First-principles data

Q: What does PBEsol give for Ru5NiCu4 (P3m1, #156)?
A: The volume is 12.5 A^3/atom.

Q: What does PBEsol give for Hf3NbC2Si2 (P-6m2, #187)?
A: The D(E) averaged from about 0.4 eV below to about 0.4 eV above EF is 0.383 states/eV per atom.

Task: estimate the PET-OMat-S (machine-learned potential) result for PbZn5Se4Te2 (P3m1) (remark: without LO-TO splitting).
Answer: ω_max(Γ) 211 cm⁻¹

Task: estimate the HSE06+D3(BJ) result for C6H8N2O3 (C2/c, #15) (at 1.5 GPa).
Answer: calculated band gap 4.48 eV

Q: What does r2SCAN+SOC give for Ba2Pt3CuSn4 (P-4m2, #115)?
A: The D(E) averaged from about 0.2 eV below to about 0.2 eV above EF is 0.473 states/eV per atom.

Task: estimate the HSE06+D3(BJ) result for ZrSnPt3Se10 (P3m1, #156) (-0.8% biaxial strain in the (0001) plane).
Answer: D(E) averaged from about 0.4 eV below to about 0.4 eV above EF 0.084 states/eV per atom, E_strained − E_unstrained 1.593 meV/atom and average of the two in-plane principal stresses (tension taken as positive) -1.525 GPa

Task: estimate the HSE12 result for La3SnN2 (I4/mmm, #139).
Answer: D(E) averaged from about 0.2 eV below to about 0.2 eV above EF 0.306 states/eV per atom

Task: estimate the HSE12 result for NbCu3Al (Cmcm, #63) (-1.5% uniaxial strain along [001]).
Answer: D(E) averaged from about 0.2 eV below to about 0.2 eV above EF 0.335 states/eV per atom

Q: What does PBEsol+D3(BJ) give for RbMgAgTe2 (I-4m2, #119)?
A: The calculated band gap is 1.67 eV.

Q: What does GW (G0W0@HSE06) give for CdSnSi2O7 (C2)?
A: The lowest photon energy hν with α ≥ 10 μm⁻¹ is 7.386 eV, the reflectivity at 589 nm is 6.091 %, the index of refraction at 589 nm is 1.655, the k at 589 nm is 0.000, the index of refraction at 193 nm is 1.862 and the k at 193 nm is 0.029.

Task: estimate the CAM-B3LYP result for CuAg3Mo2Te8 (F222, #22) (+2% biaxial strain in the (010) plane).
Answer: calculated direct gap Eg,dir 3.059 eV

Q: What does r2SCAN give for Ba3NiNb2O9 (P-3m1) (remark: doubtful: two programs disagree under PBEsol)?
A: The calculated band gap is 2.90 eV.

Task: estimate the LDA result for TbPt2Si2 (I4/mmm, #139).
Answer: D(E) averaged from about 0.2 eV below to about 0.2 eV above EF 2.747 states/eV per atom, spin polarisation near the Fermi level -79.72 % and largest atomic spin magnetic moment 5.820 Bohr magnetons

Q: What does HSE06+D3 give for C2As4O4Se3 (C2/c, #15)?
A: The volume is 21.8 A^3/atom.

Task: estimate the revTPSS result for BaAuSn3 (I4mm, #107) (-2% biaxial strain in the (001) plane).
Answer: D(E) averaged from about 0.2 eV below to about 0.2 eV above EF 0.244 states/eV per atom

Q: What does PBEsol give for Pt4Rh (I4/m, #87) (on the lattice of Co4Rh)?
A: The D(E) averaged from about 0.2 eV below to about 0.2 eV above EF is 1.189 states/eV per atom.